First-principles data

Formula; Space group; Theory; Result
Tl5Te2I; I4/mcm; r2SCAN+rVV10; "main component V_zz of the EFG tensor at Te 5.32 ×10²¹ V/m²; η_Q(Te) 0.05; main component V_zz of the EFG tensor at I 4.38 ×10²¹ V/m²; η_Q(I) 0.00; I quadrupolar coupling magnitude 72.8 MHz; I NQR frequency ν_NQR (highest line) 21.8 MHz"
tetragonal Al4Pd3Ca2Si; P-4m2, No. 115; r2SCAN meta-GGA; "main component V_zz of the EFG tensor at Ca 1.70 ×10²¹ V/m²; η_Q(Ca) 0.39; Ca quadrupolar coupling magnitude 1.67 MHz; Ca NQR frequency ν_NQR (highest line) 0.353 MHz; main component V_zz of the EFG tensor at Si -3.21 ×10²¹ V/m²; η_Q(Si) 0.00"
monoclinic ZnSbBO5; C2/c, No. 15; r2SCAN meta-GGA; "main component V_zz of the EFG tensor at Zn 12.5 ×10²¹ V/m²; η_Q(Zn) 0.90; Zn quadrupolar coupling magnitude 36.8 MHz; Zn NQR frequency ν_NQR (highest line) 9.89 MHz; main component V_zz of the EFG tensor at Sb -5.79 ×10²¹ V/m²; η_Q(Sb) 0.88"
tetragonal C37H28O4; I-4, No. 82; r2SCAN+rVV10; "main component V_zz of the EFG tensor at O 17.2 ×10²¹ V/m²; η_Q(O) 0.66; O quadrupolar coupling magnitude 10.7 MHz; O NQR frequency ν_NQR (highest line) 2.98 MHz"
BaSrS2; R3m; r2SCAN+rVV10; "main component V_zz of the EFG tensor at Ba -9.25 ×10²¹ V/m²; η_Q(Ba) 0.00; Ba quadrupolar coupling magnitude 52.8 MHz; Ba NQR frequency ν_NQR (highest line) 26.4 MHz; main component V_zz of the EFG tensor at Sr 0.63 ×10²¹ V/m²; η_Q(Sr) 0.00"
Rb2CeY2S6; C2/m; r2SCAN+rVV10; "main component V_zz of the EFG tensor at Y 2.55 ×10²¹ V/m²; η_Q(Y) 0.11"
rhombohedral CdTl3Cs3Br8; R-3m, No. 166; r2SCAN+rVV10; "main component V_zz of the EFG tensor at Cs 6.25 ×10²¹ V/m²; η_Q(Cs) 0.63; Cs quadrupolar coupling magnitude 0.518 MHz; Cs NQR frequency ν_NQR (highest line) 0.106 MHz; main component V_zz of the EFG tensor at Tl -6.96 ×10²¹ V/m²; η_Q(Tl) 0.75"
cubic NiCdTl2F6; Fm-3m, No. 225; r2SCAN+U; "main component V_zz of the EFG tensor at Tl -0.005 ×10²¹ V/m²; η_Q(Tl) 0.00; main component V_zz of the EFG tensor at Cd 0.016 ×10²¹ V/m²; η_Q(Cd) 0.00; main component V_zz of the EFG tensor at Ni 0.00 ×10²¹ V/m²; main component V_zz of the EFG tensor at F 8.84 ×10²¹ V/m²"
orthorhombic SnTa6Ti; Amm2, No. 38; r2SCAN meta-GGA; "main component V_zz of the EFG tensor at Ti -2.73 ×10²¹ V/m²; η_Q(Ti) 0.27; Ti quadrupolar coupling magnitude 16.3 MHz; Ti NQR frequency ν_NQR (highest line) 3.46 MHz; main component V_zz of the EFG tensor at Sn -0.76 ×10²¹ V/m²; η_Q(Sn) 0.45"
tetragonal SnNi2LaSb; P4/nmm, No. 129; r2SCAN meta-GGA; "main component V_zz of the EFG tensor at Sb 2.53 ×10²¹ V/m²; η_Q(Sb) 0.00; Sb quadrupolar coupling magnitude 33.3 MHz; Sb NQR frequency ν_NQR (highest line) 9.98 MHz"
triclinic C18H26CuN4O8S2; P-1, No. 2; r2SCAN+rVV10; "main component V_zz of the EFG tensor at Cu -13.6 ×10²¹ V/m²; η_Q(Cu) 0.09; Cu quadrupolar coupling magnitude 72.3 MHz; Cu NQR frequency ν_NQR (highest line) 36.2 MHz; main component V_zz of the EFG tensor at S 1.33 ×10²¹ V/m²; η_Q(S) 0.68"
orthorhombic BaCl2O8; Fddd, No. 70; r2SCAN meta-GGA; "main component V_zz of the EFG tensor at Ba -1.73 ×10²¹ V/m²; η_Q(Ba) 0.07; Ba quadrupolar coupling magnitude 9.89 MHz; Ba NQR frequency ν_NQR (highest line) 4.95 MHz; main component V_zz of the EFG tensor at Cl -1.15 ×10²¹ V/m²; η_Q(Cl) 0.35"
tetragonal InNi4La2As3; P-4m2, No. 115; r2SCAN meta-GGA; "main component V_zz of the EFG tensor at La -6.23 ×10²¹ V/m²; η_Q(La) 0.72; La quadrupolar coupling magnitude 31.0 MHz; La NQR frequency ν_NQR (highest line) 6.28 MHz; main component V_zz of the EFG tensor at In -16.9 ×10²¹ V/m²; η_Q(In) 0.00"
Na4InRh3O8; R-3m; r2SCAN meta-GGA; "main component V_zz of the EFG tensor at In 7.14 ×10²¹ V/m²; η_Q(In) 0.00; In quadrupolar coupling magnitude 133 MHz; In NQR frequency ν_NQR (highest line) 22.2 MHz; main component V_zz of the EFG tensor at Rh 2.79 ×10²¹ V/m²; η_Q(Rh) 0.72"
trigonal Zn2NaRb3F9; P-3m1, No. 164; r2SCAN meta-GGA; "main component V_zz of the EFG tensor at Na -0.43 ×10²¹ V/m²; η_Q(Na) 0.00; Na quadrupolar coupling magnitude 1.07 MHz; Na NQR frequency ν_NQR (highest line) 0.535 MHz; main component V_zz of the EFG tensor at Zn 0.87 ×10²¹ V/m²; η_Q(Zn) 0.00"
orthorhombic AlAg; Pmmn, No. 59; r2SCAN meta-GGA; "main component V_zz of the EFG tensor at Ag -2.81 ×10²¹ V/m²; η_Q(Ag) 0.21; main component V_zz of the EFG tensor at Al -1.30 ×10²¹ V/m²; η_Q(Al) 0.81; Al quadrupolar coupling magnitude 4.60 MHz; Al NQR frequency ν_NQR (highest line) 1.25 MHz"